Simulation summary

Calculations on BN (space group Fmm2) (+3% biaxial strain in the (010) plane) with DFT (LDA) yield a strain energy per atom of 50.65 meV atom⁻¹ and an average in-plane stress (tensile positive) of 29.53 GPa.

Calculations on β-cristobalite silica (space group No. 227) (uniaxially strained by +2.4% along [001]) with PBE+D3(BJ) yield a strain energy per atom of 2.484 meV atom⁻¹ and a longitudinal stress in uniaxial tension (+) or compression (−) of 2.058 GPa.

With DFT (r2SCAN), we obtain for LiF (space group Fm-3m) (+1% biaxial strain in the (001) plane) a strain energy per atom of 0.819 meV atom⁻¹ and an average in-plane stress (tensile positive) of 1.501 GPa.

Calculations on Ga2PAs (space group Cm) (+3% uniaxial strain along [100]) with GFN1-xTB (tight binding) yield a strain energy per atom of 5.675 meV atom⁻¹ and a longitudinal stress in uniaxial tension (+) or compression (−) of 2.605 GPa.

Calculations on Sc5AlN6 (space group No. 12) ((001) biaxial strain, ε∥ = +2%, ε⊥ = 0) with DFT-PBE yield a strain energy per atom of 12.40 meV atom⁻¹ and an average in-plane stress (tensile positive) of 9.132 GPa.

Calculations on ordered Ga1.5Al0.5O3 (space group No. 8) (uniaxially strained by +2.4% along [100]) with GFN1-xTB (tight binding) yield a strain energy per atom of 2.163 meV atom⁻¹ and a longitudinal stress in uniaxial tension (+) or compression (−) of 2.563 GPa.

With r2SCAN+D3(BJ), we obtain for SnSiO4 (space group Cmmm) (+5.4% shear strain between [100] and [001]) (remark: doubtful: it includes the strain energy of another functional's geometry) a strain energy per atom of 18.41 meV atom⁻¹.

With PBE+D3(BJ), we obtain for InSbSe2Te (space group No. 160) ((0001) biaxial strain, ε∥ = +2%, ε⊥ = 0) a strain energy per atom of 7.169 meV atom⁻¹ and an average in-plane stress (tensile positive) of 1.998 GPa.

With DFT-PBEsol, we obtain for ScInGa2O6 (space group R3) (+2% uniaxial strain along [1-100]) a strain energy per atom of 2.760 meV atom⁻¹ and a longitudinal stress in uniaxial tension (+) or compression (−) of 4.193 GPa.

With rev-vdW-DF2, we obtain for GeBi3SbTe7 (space group P3m1) (+2.4% uniaxial strain along [11-20], other dimensions held) a strain energy per atom of 4.077 meV atom⁻¹ and a longitudinal stress in uniaxial tension (+) or compression (−) of 1.664 GPa.

With SevenNet-0 (machine-learned potential), we obtain for Fe2PtMn9 (space group P4/mmm) (-1.5% uniaxial strain along [100]) a strain energy per atom of 0.297 meV atom⁻¹ and a longitudinal stress in uniaxial tension (+) or compression (−) of -0.558 GPa.

Calculations on cubic cadmium telluride (uniaxially strained by -0.5% along [111]) with r2SCAN+SOC yield a strain energy per atom of 0.137 meV atom⁻¹ and a longitudinal stress in uniaxial tension (+) or compression (−) of -0.249 GPa.

Calculations on ordered GeS0.2Te0.8 (space group No. 8) (+1.2% (001) biaxial strain) with PET-OMAD-S (machine-learned potential) yield a strain energy per atom of 1.262 meV atom⁻¹ and an average in-plane stress (tensile positive) of 0.679 GPa.

Calculations on ZnHgSeTe (space group No. 160) (-1.5% (10-10) biaxial strain) with PET-MAD-S 1.6 (machine-learned potential) yield a strain energy per atom of 3.102 meV atom⁻¹ and an average in-plane stress (tensile positive) of -1.139 GPa.

With PET-MAD-S 1.6 (machine-learned potential), we obtain for a 2D sheet of SnZnSSe (uniaxial ΔL/L0 = -1% along the in-plane direction orthogonal to a shortest lattice vector) (remark: doubtful: it relaxed to a cell whose proportions differ from the given one's by over 8%) a strain energy per atom of 0.049 meV atom⁻¹ and a σ2D (uniaxial, tensile positive) of -0.039 N/m.

Calculations on ZnHgI4 (space group P-4m2) (+2.4% biaxial strain in the (001) plane, other dimensions held) with PBE+D3(BJ) yield a strain energy per atom of 5.123 meV atom⁻¹ and an average in-plane stress (tensile positive) of 0.874 GPa.